Computed values

crystal & space group & theory & elastic constant C44 [GPa] & Poisson's ratio (Hill average) & longitudinal speed of sound in a polycrystal [km/s] & transverse speed of sound in a polycrystal [km/s] & elastic Debye temperature [K] \\
\hline
hexagonal ZrFeSb & P6₃mc, hexagonal & SevenNet-0 (machine-learned potential) & 44.34 & 0.372 & 4.541 & 2.049 & 260.2 \\